DFT results

formula; system; method; remark; energetically favoured charge state with EF at the top of the Al0.25Ga0.75N valence band [e]; stable charge state at the CBM of Al0.25Ga0.75N [e]
Al-vacancy defect near the interface between Al2O3 and Al0.25Ga0.75N(0001); interface 2: N-polar Al0.25Ga0.75N(000-1) against Al2O3, site 4.1 Å into Al0.25Ga0.75N with 4 N neighbours; HSE06; "one site in one model; shallow levels aren't counted; the defect moves or rebonds away from this site"; 4; -3
gallium on the silicon site near the interface of Si3N4 on polar-face Al0.25Ga0.75N; 5.0 Å into the amorphous Si3N4 from interface 2, the N face, (000-1), of Al0.25Ga0.75N against Si3N4, at a site bonded to 4 N; r2SCAN; "one site in one model; shallow levels aren't counted"; 0.00; -1
V_O near the SiO2/Al0.25Ga0.75N interface on the polar faces of Al0.25Ga0.75N; interface 1, a-SiO2 on the metal face of Al0.25Ga0.75N(0001), 1.0 Å into the SiO2; TASK; "one site in one model; shallow levels aren't counted; includes a wider rearrangement of the stack"; 2; 0.00